{"formula": "FeGa", "sg": "Pm3̄m", "xc": "DFT (PBEsol)", "theoretical density [g/cm^3]": 8.965, "average nearest-neighbor distance [Å]": 2.472, "lattice parameter a [Å]": 2.854, "average Fe-site bond length (8 nearest neighbors) [Å]": 2.472}
{"formula": "NiAs-type NbS", "sg": "P63/mmc", "xc": "r2SCAN meta-GGA", "theoretical density [g/cm^3]": 6.523, "average nearest-neighbor distance [Å]": 2.573, "lattice parameter a [Å]": 3.205, "lattice parameter c [Å]": 7.152, "shortest interatomic distance involving Nb [Å]": 2.573, "lab value": "a = 3.32, c = 6.46 Å (NiAs type, 298 K)"}
{"formula": "CaPbSn₂O₆", "sg": "P4/mmm", "xc": "DFT (PBEsol)", "theoretical density [g/cm^3]": 7.263, "average nearest-neighbor distance [Å]": 2.189, "lattice parameter a [Å]": 5.727, "lattice parameter c [Å]": 4.047, "average Sn-site bond length (6 nearest neighbors) [Å]": 2.025}
{"formula": "CuInTe₂", "sg": "C2/m", "xc": "DFT (PBE)", "theoretical density [g/cm^3]": 7.088, "average nearest-neighbor distance [Å]": 2.870, "lattice parameter a [Å]": 7.195, "lattice parameter b [Å]": 4.143, "lattice parameter c [Å]": 7.226, "β (conventional cell) [degrees]": 109.4, "lab value": "CuInTe2 (chalcopyrite, I-42d): density 6.1 g/cm³"}